Q: What does PBEsol give for Nb$_2$CAs (space group Pmc2$_1$, orthorhombic) (pressurized to 4.5 GPa)?
A: The D(E) averaged from about 0.2 eV below to about 0.2 eV above E$_F$ is 0.411 states/eV per atom.

Q: What does HSE03 give for ZrHfSr$_2$O$_6$ (space group Fm-3m, cubic) (pressurized to 5 GPa)?
A: The calculated E$_g$^dir is 4.878 eV.

Task: estimate the r2SCAN result for MnP-type IrSi (space group Pnma) (at 2.5 GPa).
Answer: distance from silicon to the furthest atom in its first coordination sphere 2.694 angstrom and volumetric change -1.094 %

Q: What does PBEsol give for Ti$_2$ZrPb$_3$O$_9$ (space group Pmm2, orthorhombic) (uniaxial strain ε = +1.5% along [100])?
A: The volume per atom is 13.3 Å³/atom.

Task: estimate the PBEsol result for Zn$_3$S$_2$Se (space group P31m, trigonal).
Answer: ΔE$_f$ -0.75 eV per atom

Task: estimate the PBE result for yttrium platinum bismuth (YPtBi) (space group F-43m, cubic) (uniaxially strained by +2% along [111], zero transverse strain).
Answer: E(ε) − E(0) 4.175 meV/atom and axial stress under uniaxial loading (tensile positive) 2.653 GPa

Task: estimate the revTPSS result for Nb$_2$Ta$_2$HfN$_5$ (space group I4mm, tetragonal) (biaxial ε$_∥$ = +0.8%, (001) plane) (remark: doubtful).
Answer: D(E) averaged from about 0.2 eV below to about 0.2 eV above E$_F$ 0.369 states/eV per atom

Task: estimate the PBE result for In$_2$Sc$_3$N$_5$ (space group C2/m, monoclinic).
Answer: ΔE$_f$ -0.96 eV per atom

Q: What does LDA give for NbAlPb$_2$O$_6$ (space group Pmm2, orthorhombic)?
A: The volume per atom is 11.9 Å³/atom.

Q: What does PBE give for Sc$_3$GaN$_4$ (space group P-43m, cubic)?
A: The crystallographic density D$_x$ is 3.876 g/cm^3, the mean nearest-neighbour distance is 2.056 angstrom, the a-axis length is 4.815 angstrom and the average distance from the Sc site to its 4 nearest neighbors is 2.106 angstrom.

Task: estimate the HSE06 result for Cd$_2$Mn$_6$CN (space group P4/mmm, tetragonal).
Answer: net magnetic moment μ 2.19 μB/atom

Task: estimate the vdW-DF-C09 result for SbVTe$_4$ (space group Pmn2$_1$, orthorhombic).
Answer: D(E) averaged from about 0.4 eV below to about 0.4 eV above E$_F$ 0.731 states/eV per atom